r²SCAN run on ScPtGa [Pnma, no. 62] (remark: not checked against measurements) finished: open-sheet share of the Fermi surface area = 88 %, closed hole pocket share of the Fermi surface area = 12 %